Calculated properties

Compound, Space group, Case, Functional, Remark, Result
K2NiF4-type Ca2O4Si(001) surface, -, t_film = 11.6 Å, HISS, -, EA 0.63 eV
AuFeO6Sr2, "R-3, rhombohedral", -, r²SCAN, not the ground state, largest single-site spin moment (m_max) 3.815 μ_B
Ga5InMg6, "C2/m, monoclinic", "neutral magnesium-site vacancy (V_{Mg}) (next to 6 Ga, 2 In and 4 Mg), 24 atoms per supercell, pure elements as reference", HSE, doubtful: it includes the strain energy of another functional's geometry, defect formation energy 0.61 eV
BO3Rh, "R-3c, rhombohedral", -, r²SCAN, -, theoretical width of the largest electronic gap close to EF 1.563 eV; theoretical gap between the highest occupied and lowest unoccupied levels 1.563 eV